Computed values

Compound; Space group; System; Functional; Remark; Result; experimental value
Pd8AgAu2; C2/m; (112) slab; RPBE; -; "adsorption energy of atomic hydrogen at the GGA-RPBE level -0.52 eV; adsorption energy of atomic sulfur at the GGA-RPBE level -1.439 eV; ΔE_H* − ΔE_S* (RPBE) 0.92 eV"; -
Zn2NiSeO6; C2/c; -; r2SCAN+U; the magnetic order is undecided; "site magnetic moment (max.) 1.68 μB; saturation magnetisation μ_0M_s 0.22 T; FM stabilisation energy against the most favourable competing order 0.0 meV per magnetic atom"; -
BN; P63/mmc; nitrogen-site carbon; the study of a defect (r2SCAN+rVV10, along one configuration coordinate); -; "total Huang-Rhys (HR) factor of the defect centre 2.1; room-temperature linewidth of the acceptor emission band 0.555 eV"; -
La2Ti3O9; Pmmm; -; hybrid DFT (HSE06); -; theoretical fundamental gap including spin–orbit effects 3.26 eV; -
KAs; P212121; -; r2SCAN+rVV10; -; incompressibility 20 GPa; -
Sr3AlAs3; Cmce; -; DFT (r2SCAN); -; "D_calc 4.24 g/cm³; formation energy with respect to competing phases -42 meV per atom; cohesive energy per atom 3.78 eV/atom"; Sr3AlAs3 (orthorhombic): density 4.29 g/cm³ (200 K, from X-ray cell)
LaBi3Te6; R3m; -; hybrid DFT (HSE06); -; "theoretical min. direct gap 1.22 eV; theoretical fundamental gap including spin–orbit effects 0.23 eV; D_calc 6.85 g/cm³; formation energy with respect to competing phases 46 meV per atom"; -
ordered In0.875Al0.125Sb; F-43m; -; DFT (r2SCAN); -; formation energy from the elements -0.24 eV/atom; -